Computed values

## beta-KP$_{2}$SbSe$_{6}$ in P2$_{1}$, neutral selenium-on-antimony antisite defect, periodic cell with 40 atoms
LDA results
total spin moment m$_{s}$ of the cell: 1 μB
maximum spin magnetic moment on a single atom: 0.351 μB

## Ni$_{2}$Co$_{5}$CuAl$_{8}$ in Amm2
PBEsol results
mean density of states in a window of roughly ±0.4 eV centred on E$_{F}$: 0.547 states/eV per atom
spin polarisation of the electronic states near the Fermi level: 3.09 %
maximum spin magnetic moment on a single atom: 0.293 μB
energy relative to the composition-weighted average of NiCu$_{3}$Al$_{4}$ and NiCo$_{3}$Al$_{4}$ in their Cmmm forms: 4.125 meV per atom

## BaLa$_{2}$ZnS$_{5}$ in I4/mcm, cerium incorporated on the lanthanum sublattice, 1 of 8 replaced
vdW-DF2 results
theoretical max. energy gap near E$_{F}$: 1.348 eV
theoretical gap between the highest occupied and lowest unoccupied levels: 0.028 eV

## Zr$_{2}$Pt$_{4}$S$_{6}$AsSe$_{5}$ in Cm, near pair
HSE06+D3(BJ) results
remark: doubtful: it includes the strain energy of another functional's geometry
pair interaction energy (negative = attractive): -0.087 eV

## (001)-oriented La$_{3}$NPSb surface in P2$_{1}$/m, 9.2 Å thick film
r2SCAN+SOC results
ionization potential (IP): 2.87 eV

## Be3CdS4 in P-43m
r²SCAN results
volume per atom: 17.0 Å³/atom

## (100)-oriented NbPd surface in C2/m, 18.1 Å thick film
PBEsol results
surface energy σ: 2.02 J m-2

## Ru4FeGa5 in P4/mmm, (110) surface, 8.4 Å film
HSE03 results
total magnetic moment per atom: 0.39 μ_B/atom

## (11$\bar{2}$0)-oriented CaMg$_{5}$P$_{4}$ surface in P$\bar{3}$m1, 6.3 Å thick film
BEEF-vdW results
EA: 3.86 eV

## (11$\bar{2}$0)-oriented BaMgAsH surface in P3m1, 6.8 Å thick film
r²SCAN results
surface energy σ: 0.79 J m-2

## (100)-oriented CoVO$_{4}$ surface in C2/m, 16.6 Å thick film
r2SCAN+rVV10 results
EA: 7.30 eV

## Cs2TeCl4Br2 in I4/mmm, (100) surface, 15.1 Å film
r²SCAN results
EA: 3.89 eV